First-principles data

| formula | system | method | remark | hafnium-177 hyperfine interaction tensor eigenvalue closest to zero [MHz] | intermediate-magnitude principal value of the ¹⁷⁷Hf hyperfine tensor [MHz] | ¹⁷⁷Hf A-tensor eigenvalue of largest magnitude [MHz] |
|---|---|---|---|---|---|---|
| monoclinic HfO2 | (Sn_Hf + Nb_Hf) complex, charge 0, spin 1/2, about C1 symmetry, nucleus: Hf with 7 O at 2.05 to 2.25 Å, 3.4 Å from the atom with the most spin | HSE06 | hardly checked against measurements for such a metal; the isotropic part lacks core polarization | 7.15 | 7.99 | 9.20 |